With r2SCAN+U, we obtain for KNiCl3 (P6_3/mmc) a net moment of 0.0 μB per atom.
Calculations on GdOF (Pnma) with HSE06 yield a net moment of 0.0 μB per atom.
With r2SCAN, we obtain for L11 PtCu (R-3m) a net moment of 0.0 μB per atom.
Calculations on LaPdGe3 (I4mm) with r2SCAN yield a net moment of 0.0 μB per atom.